r2SCAN ΔSCF on r2SCAN+rVV10 geometries run on Ir(111) with a quarter monolayer of O adsorbed at fcc hollows in a (2×2) pattern, surface Ir atom (bonded to 9 Ir, and to N of the adsorbate; 1.2 Å below the adsorbate-free surface's top heavy atom) beside intact adsorbed NH, adsorption density 0.98 nm⁻² finished: binding energy of the Ir 4f7/2 photoemission line (zero at the Fermi level, calibrated using one measured line) = 60.49 eV, iridium 4f7/2 core-electron binding energy shift (ΔCEBE) from the same level in the substrate = -0.32 eV, initial-state Ir 4f7/2 chemical shift referenced to the substrate signal = -0.40 eV, final-state term of ΔE_B(Ir 4f7/2) relative to the substrate peak = 0.08 eV